formula, space group, theory, result
HfTcCoSn, #216, DFT-r2SCAN, total magnetic moment per atom 0.00 Bohr magnetons per atom
V12IrPt3, Pmmm, DFT-r2SCAN, resistivity–mean free path product along the worst axis 17.3 ×10⁻¹⁶ Ω m²
C15H13NO, Cc, r2SCAN+rVV10, occupation n_2p per C atom 2.8; VBM-referenced center of mass of the occupied C 2p partial DOS -4.98 eV; occupation n_1s per H atom 0.7; VBM-referenced center of mass of the occupied H 1s partial DOS -5.98 eV; occupation n_2p per O atom 4.7; VBM-referenced center of mass of the occupied O 2p partial DOS -3.65 eV
Rb2NaU2O7, #63, r2SCAN+U, E_f -2.88 eV per atom
Mg4NiGa, C2/c, DFT-r2SCAN, Fermi-level density of states 0.36 per eV per atom
Sc2TiZn3, #123, DFT-r2SCAN, principal component of the electric field gradient at the scandium site -0.77 ×10²¹ V/m²; scandium electric field gradient (EFG) asymmetry parameter 0.30; absolute value of eQV_zz/h at the scandium nucleus 4.09 MHz; highest zero-field quadrupole resonance frequency of the Sc nuclei 0.868 MHz; principal component of the electric field gradient at the titanium site -0.92 ×10²¹ V/m²; titanium electric field gradient (EFG) asymmetry parameter 0.78
CaCoZnGa2, #123, DFT-r2SCAN, Fermi-level density of states 0.26 per eV per atom
Ba2Mg12Ga7, #147, DFT-r2SCAN, C15 -4.9 GPa